First-principles data

compound  symmetry  method  remark  energy of mixing from TaNb3O8 and TaTi3O8 in the Pmmm structure [meV/atom]
TaTi2NbO8  Pmmm  r2SCAN meta-GGA  doubtful: the cell and its end members may not have kept one structure  -19.38